Computed values

Q: What does DFT-PBE give for hexagonal close-packed Na?
A: The mass density is 1.029 g/cm³, the ⟨dNN⟩ is 3.743 Å, the lattice parameter a is 3.743 Å, the unit-cell edge length c is 6.118 Å and the average nearest-neighbor distance at the 12-coordinate Na site is 3.744 Å.
Experimentally, it has a density of 1.009 g/cm³ (hcp, 5 K, X-ray) and a = 3.77, c = 6.15 Å (hcp).

Task: estimate the DFT-PBE result for rock-salt NdS (biaxial ε∥ = +1%, (001) plane).
Answer: mass density 5.950 g/cm³, ⟨dNN⟩ 2.885 Å, min. S–1NN distance 2.885 Å, maximum first-shell bond length around sulfur 2.920 Å and out-of-plane strain normal to (001) -0.240 %
In the lab, unstrained NdS (cubic, Fm-3m) shows a density of 6.36 g/cm³.